Simulation summary

With MACE-MPA-0 (machine-learned potential), we obtain for SrBa2Cl6 (space group P-62m, #189) a formation energy per atom of -2.6 eV/atom.
With DFT (PBE), we obtain for neutral V_{O} (next to 1 Ge and 2 Ti) in GeTiO4 (space group Cmmm, #65) (24-atom cell, chemical potentials of the pure elements) (remark: doubtful: it includes the strain energy of another functional's geometry) an E_form of 4.1 eV.
Calculations on Sb_{Si} in GeSiO4 (space group I-4, #82) (substitution level 1/5) with PBE+D3(BJ) yield a net magnetic moment of the simulation cell (spin only) of 1 μB and a largest atomic spin magnetic moment of 0.125 μB.
Calculations on SnCdPbTe3 (space group Cm, #8) with DFT (PBEsol) yield an average nearest-neighbor distance around Te (CN = 6) of 3.125 Å.